First-principles data

Q: What does hybrid DFT (HSE06) give for Ge2Ir [Fm-3m] (remark: doubtful)?
A: The mean Fermi velocity is 8.237 10⁵ m/s.